Computed values

Formula  Symmetry  Theory  Volume [Å³ per atom]
ordered NiGe0.25Si0.75  Pmm2, #25  DFT (PBEsol)  11.7
Pb3S5Sn2  C2/m, #12  PET-OMat-S (machine-learned potential)  26.2
TiAl3-type InPd3  -  PET-OMat-S (machine-learned potential)  16.4
ordered Hg0.4Zn0.6S0.8Se0.2  R3m, #160  Stillinger-Weber (force field)  22.5